First-principles data

[PBEsol on r²SCAN+rVV10 geometries] free-standing HfO2 slab (parent phase: antipolar orthorhombic Pbca, orientation: (211), cation layers: 3), orientation given in the axes of a 10.0 × 5.2 × 5.0 Å cell, both faces clean (remark: not checked against measurements): E_surf (mean of both faces) = 1.30 J m-2, energy above the bulk monoclinic (P21/c) polymorph = 648.4 meV per cation, parent-crystal ΔE vs. bulk monoclinic (P21/c) = 42.3 meV per cation, absolute value of the vacuum-level discontinuity across the film = 0.00 eV
[r²SCAN+rVV10] a free-standing (111) film of 2 cation layers cut from monoclinic (P21/c) ZrO2, bare (remark: not checked against measurements): E_surf (mean of both faces) = 1.52 J m-2, energy above the bulk monoclinic (P21/c) polymorph = 1171.8 meV per cation, absolute value of the vacuum-level discontinuity across the film = 0.00 eV
[r²SCAN on r²SCAN+rVV10 geometries] a free-standing (100) film of 6 cation layers cut from monoclinic (P21/c) Hf0.5Zr0.5O2, Hf and Zr in alternate planes, with 1 × (O replaced by NH) on each face per 27 Å² cell (remark: not checked against measurements): E_surf (mean of both faces, relative to the crystal and free NH3 and H2O at 0 K) = 2.54 J m-2, energy with respect to the bulk monoclinic (P21/c) phase and isolated NH3 and H2O molecules at 0 K = 723.8 meV per cation, energy of reaction of the bare film with NH3 to release H2O, per O replaced by NH (exothermic if negative) = 1.199 eV
[one-shot HSE06 on r²SCAN+rVV10 orbitals and geometries] a free-standing (110) film of 4 cation layers cut from rutile (P42/mnm) GeO2, bare (remark: not checked against measurements): E_surf (mean of both faces) = 1.03 J m-2, excess energy over the rutile-type (P42/mnm) bulk crystal = 286.9 meV per cation